crystal, symmetry, case, theory, density of states within about 0.4 eV of the Fermi level [states/eV per atom]
ZrNi7Si8, Amm2, at the lattice parameters of ZrTi7Si8, PBE, 0.550